Simulation summary

compound  case  functional  remark  result
zircon-type HfO4Si  V_Hf center, charge -1, spin 1/2, about C1 symmetry, nucleus: Si with 4 O at 1.61 to 1.69 Å, 1.69 Å from the atom with the most spin  DD-PBE0 on HSE06 geometries  this charge is never the stable one  net spin on the atom (in its Voronoi cell) -0.004 electrons
clean (110) surface of NiAl  F atom (bonded to Si; one of 2 alike) of intact adsorbed SiF4, surface concentration Γ = 1.08 nm⁻²  PBEsol ΔSCF on r²SCAN+rVV10 geometries  its lab check passed, but had no case like this; partly dissociated, with a bond stretched by over 18%  core-level F 1s binding energy (from the Fermi level, calibrated to one measured line) 685.72 eV